a single Al adatom on Au(111) under 3% of biaxial tension
functional: transition-state theory on PBEsol with r2SCAN+rVV10's prefactor
remark: not checked against measurements; the adatom is metastable, as it's lower once it enters or rearranges the surface
rate per path of hopping in the easiest direction (25 °C): 5.3e+10 s⁻¹
rate per path of hopping in the easiest direction (100 °C): 1.3e+11 s⁻¹